Calculated properties

Cu2 F6 La1(010) in C2/m, #12 (6.1 Å film) was studied in DFT-r2SCAN, where its net moment equals 0.1 μB/atom.
Within DFT-HSE06, monoclinic CeNbO4 is found to have a net moment of 0.2 μB/atom.
Within HISS, the (11-20) surface of SrFeO6I in P312 (5.2 Å film) (remark: not the ground state) is found to have a net moment of 0.3 μB/atom.
Within DFT-HSE06, Co4 Mn1 Pt4 in I4/mmm, #139 is found to have a net moment of 1.4 μB/atom.
Within DFT-r2SCAN, Fe5 Pt1 V2 in C222, #21 (remark: doubtful) is found to have a net moment of 1.1 μB/atom.
Within vdW-DF, C1 Cr1 Ge1 Mn2(100) in I4/mcm, #140 (7.8 Å film) is found to have a net moment of 1.1 μB/atom.
As1 Ce1 O1 Ru1(100) in P4/nmm, #129 (4.1 Å film) was studied in MS-B86bl, where its net moment equals 0.2 μB/atom.
Within DFT-HSE06, Co1 Ga2 Ir1(110) in P4/mmm, #123 (4.2 Å film) is found to have a net moment of 0.3 μB/atom.